{"formula": "Pt3S", "sg": "Cmcm", "xc": "GGA-PBEsol", "density of states within about 0.2 eV of the Fermi level [states/eV per atom]": 0.642}